Calculated properties

When PdNiAuIn (Pmmm) (-3% biaxial strain in (001), no Poisson relaxation) is calculated with HSE, the density of states within about 0.2 eV of the Fermi energy is 0.171 states/eV per atom, the strain energy per atom is 32.88 meV per atom and the average in-plane stress (σ_xx + σ_yy)/2 (tensile > 0) is -12.34 GPa.

We ran GGA-PBEsol on Mo2Ru (I4/mmm) (on the lattice of Ta2Ru) and found that its density of states within about 0.2 eV of the Fermi energy is 1.347 states/eV per atom, its mean Fermi velocity ⟨v_F⟩ is 3.784 10⁵ m/s, its polarization-averaged intraband plasma energy is 6.530 eV, its intraband plasma energy for polarisation parallel to the basal plane is 6.832 eV, its free-carrier plasma energy in the c direction is 5.880 eV and its (ρλ)_avg over directions is 5.435 10⁻¹⁶ Ω m².

We ran DFT-LDA on YHf₂N₃ (P3̄m1) (uniaxial strain ∥ [0001]: -2%) and found that its density of states within about 0.2 eV of the Fermi energy is 0.254 states/eV per atom.

When Hf₂Mn₃Ir (R3̄m) (-1% isotropic strain within the (112̄0) plane) is calculated with r²SCAN (remark: not the ground state), the density of states within about 0.2 eV of the Fermi energy is 0.641 states/eV per atom, the spin polarization near E_F is 5.86 %, the largest on-site spin moment is 3.186 Bohr magnetons, the strain energy per atom is 3.372 meV per atom and the average in-plane stress (σ_xx + σ_yy)/2 (tensile > 0) is -3.107 GPa.

We ran r²SCAN on In₃AsSb₂ (P3m1) and found that its density of states within about 0.2 eV of the Fermi energy is 0.029 states/eV per atom.

When MgTiAuPt (F4̄3m) is calculated with r²SCAN+SOC, the density of states within about 0.2 eV of the Fermi energy is 0.687 states/eV per atom and the mean Fermi velocity ⟨v_F⟩ is 4.272 10⁵ m/s.

When Zr2CS MAX phase (P63/mmc) (+1.5% biaxial strain in the (10-10) plane) is calculated with DFT-LDA, the density of states within about 0.2 eV of the Fermi energy is 0.213 states/eV per atom.

We ran GGA-PBEsol on CaAg₂As₂ (I4/mmm) and found that its density of states within about 0.2 eV of the Fermi energy is 0.362 states/eV per atom, its polarization-averaged intraband plasma energy is 4.338 eV, its intraband plasma energy for polarisation parallel to the basal plane is 3.818 eV, its free-carrier plasma energy in the c direction is 5.224 eV, its (ρλ)_avg over directions is 17.10 10⁻¹⁶ Ω m² and its (ρλ)_ab is 21.77 10⁻¹⁶ Ω m².

When SrNiGeZn₂ (Cmcm) is calculated with DFT-LDA (remark: doubtful), the density of states within about 0.2 eV of the Fermi energy is 0.446 states/eV per atom.

When Sr₂IrCu (R3m) is calculated with PBEsol+SOC, the density of states within about 0.2 eV of the Fermi energy is 0.534 states/eV per atom.

We ran GGA-PBEsol on SrAl₂Zn₂Ga₂ (R3̄m) (using the SrMg₂Zn₂Ga₂ cell parameters) and found that its density of states within about 0.2 eV of the Fermi energy is 0.335 states/eV per atom.

We ran HSE on La3Zn2Sn (P4/mmm) and found that its density of states within about 0.2 eV of the Fermi energy is 0.696 states/eV per atom.

When La₂AsTe (R3̄m) (-1% isotropic strain within the (112̄0) plane) is calculated with HSE, the density of states within about 0.2 eV of the Fermi energy is 0.362 states/eV per atom, the mean Fermi velocity ⟨v_F⟩ is 6.523 10⁵ m/s, the strain energy per atom is 2.421 meV per atom and the average in-plane stress (σ_xx + σ_yy)/2 (tensile > 0) is -1.257 GPa.

When YAlSn (P-6m2) (on the lattice of LaAlSn) is calculated with SCAN, the density of states within about 0.2 eV of the Fermi energy is 0.365 states/eV per atom and the mean Fermi velocity ⟨v_F⟩ is 4.506 10⁵ m/s.

When TiCuAl₂ (I4̄m2) is calculated with HSEsol, the density of states within about 0.2 eV of the Fermi energy is 0.590 states/eV per atom, the mean Fermi velocity ⟨v_F⟩ is 4.856 10⁵ m/s, the shear modulus (VRH average) is 59.76 GPa, the VRH Young's modulus is 154.1 GPa, the ν (Hill average) is 0.289 and the longitudinal sound speed in the polycrystalline material is 6.528 km s⁻¹.

We ran optB86b-vdW on TiWB (Cmcm) and found that its density of states within about 0.2 eV of the Fermi energy is 0.501 states/eV per atom.

We ran DFT-LDA on LaAuAl (P-62m) and found that its density of states within about 0.2 eV of the Fermi energy is 0.494 states/eV per atom.

When TaAu₆Al (P4/mmm) (using the TaPt₆Al cell parameters) is calculated with GGA-PBEsol, the density of states within about 0.2 eV of the Fermi energy is 0.512 states/eV per atom.

We ran HSE on LaYRhPd (Amm2) (using the LaYRhNi cell parameters) and found that its density of states within about 0.2 eV of the Fermi energy is 0.523 states/eV per atom and its mean Fermi velocity ⟨v_F⟩ is 5.037 10⁵ m/s.

We ran GGA-PBEsol on CuAuTe₂ (P3m1) and found that its density of states within about 0.2 eV of the Fermi energy is 0.660 states/eV per atom, its mean Fermi velocity ⟨v_F⟩ is 5.644 10⁵ m/s, its shear modulus (VRH average) is 8.57 GPa, its VRH Young's modulus is 24.59 GPa, its second-order elastic constant C11 is 64.47 GPa and its second-order elastic constant C12 is 56.82 GPa.

When Nb₂Ni (P6₃/mmc) is calculated with HSE, the density of states within about 0.2 eV of the Fermi energy is 0.938 states/eV per atom.

When TaMo₅ (P3̄m1) is calculated with r²SCAN, the density of states within about 0.2 eV of the Fermi energy is 0.502 states/eV per atom, the polarization-averaged intraband plasma energy is 7.578 eV, the intraband plasma energy for polarisation parallel to the basal plane is 7.510 eV, the free-carrier plasma energy in the c direction is 7.711 eV, the (ρλ)_avg over directions is 7.660 10⁻¹⁶ Ω m² and the (ρλ)_ab is 7.834 10⁻¹⁶ Ω m².

We ran HSE on Au₄CuSi (Cmmm) (using the Au₄CuGa cell parameters) and found that its density of states within about 0.2 eV of the Fermi energy is 0.278 states/eV per atom.

When Ru₂Ni (C2/c) is calculated with r²SCAN+rVV10, the density of states within about 0.2 eV of the Fermi energy is 0.992 states/eV per atom.

When BaZnSi₃ (I4mm) is calculated with HSE, the density of states within about 0.2 eV of the Fermi energy is 0.274 states/eV per atom.

We ran HSE on VTaGe4 (C2/m) (at 20 GPa) and found that its density of states within about 0.2 eV of the Fermi energy is 0.251 states/eV per atom.

We ran WC on SrAg2Y (Fm-3m) (on the lattice of SrMg2Y) and found that its density of states within about 0.2 eV of the Fermi energy is 0.879 states/eV per atom and its mean Fermi velocity ⟨v_F⟩ is 4.810 10⁵ m/s.

We ran HSE on Pt₃Ag₂Cu (P3̄m1) and found that its density of states within about 0.2 eV of the Fermi energy is 0.301 states/eV per atom.

We ran HISS on Nb₃B₄ (Immm) (shear strain of +1.5% between the [010] and [001] directions) and found that its density of states within about 0.2 eV of the Fermi energy is 0.236 states/eV per atom, its strain energy per atom is 1.915 meV per atom and its shear stress τ is 4.028 GPa.

We ran HSEsol on A15 Mo₃Ir and found that its density of states within about 0.2 eV of the Fermi energy is 0.802 states/eV per atom.

When PtPd₂ (I4/mmm) is calculated with BEEF-vdW, the density of states within about 0.2 eV of the Fermi energy is 2.232 states/eV per atom and the mean Fermi velocity ⟨v_F⟩ is 2.596 10⁵ m/s.

When ScO₂ (P1̄) (uniaxial strain ∥ [001]: +2%) is calculated with GGA-PBEsol, the density of states within about 0.2 eV of the Fermi energy is 0.306 states/eV per atom, the strain energy per atom is 1.751 meV per atom and the uniaxial normal stress (compression negative) is 2.605 GPa.